With WC, we obtain for molybdenum monophosphide (P-6m2) a N(E) within ~0.2 eV of EF of 0.391 states/eV per atom and an average electron speed at the Fermi level of 6.199 10⁵ m/s.
With PBE, we obtain for B2 ZnAu a N(E) within ~0.2 eV of EF of 0.237 states/eV per atom and an average electron speed at the Fermi level of 14.93 10⁵ m/s.